First-principles data

Formula  Space group  Case  Method  Result
Si  -  Sb_Si–C_Si center, charge state -1, Cs symmetry, close to C3v  HSE06 at r2SCAN's lattice  average C–Si bond length (3 bonds of the defect C, 64-site supercell, single k-point) 1.884 Å
alpha-quartz SiO2  P3221  C on O's site next to interstitial Cu, charge -1, C1 symmetry  RPBE at r2SCAN's lattice  average distance between the defect C atom and 3 neighboring Si atoms 1.753 Å